Computed values

Crystal	Symmetry	Theory	Average volume per atom [Å³ per atom]
ordered MoGe0.2Si0.8	P4/mmm	PET-MAD-S 1.6 (machine-learned potential)	14
BaGeSrZn	Amm2	PET-OMat-S (machine-learned potential)	33
BaCl2HgO2Sn	Cm	r2SCAN	23
PbPtS2Se2	Imm2	rev-vdW-DF2	26